crystal, case, theory, ⁷Li isotropic hyperfine coupling constant [MHz], ⁷Li dipolar hyperfine coupling T (A∥ = a_iso + 2T) [MHz], ⁷Li quadrupole coupling constant (QCC) [MHz], Voronoi atomic spin population ρ [electrons]
AlN, "complex formed by a nitrogen vacancy and a substitutional lithium impurity at the aluminum site, charge +2, spin 1/2, about Cs symmetry, nucleus: Li with 3 N at 1.86 to 2.20 Å, part of the defect, 2.2 Å from the atom with the most spin", DD-PBE0 on HSE06 geometries, -11.9, 3.49, 0.53, 0.032